Simulation summary

Cs4WSeO6 (P3) | LDA | E_f: -1.87 eV per atom
InBN2 (R3, No. 146) | LDA (remark: doubtful: it includes the strain energy of another functional's geometry) | E_f: -0.37 eV per atom
Bi3Sr2K5 (I4/mmm, No. 139) | r2SCAN | E_f: -0.71 eV per atom
TaAlO4 (I41md, No. 109) | PBE (remark: doubtful: it includes the strain energy of another functional's geometry) | E_f: -2.84 eV per atom
LiPSe2 (Cm, No. 8) | PBE | E_f: -0.50 eV per atom
Al6Ni2Ru (P-3m1, No. 164) | PBEsol | E_f: -0.38 eV per atom
ordered WSe0.5Te1.5 (Imm2, No. 44), Imm2 chemical order, 29% hetero-pairs | r²SCAN+rVV10 (remark: doubtful: it includes the strain energy of another functional's geometry) | E_f: -0.19 eV per atom
Pt5B (I4/mmm, No. 139) | r2SCAN (remark: doubtful: it includes the strain energy of another functional's geometry) | E_f: -0.02 eV per atom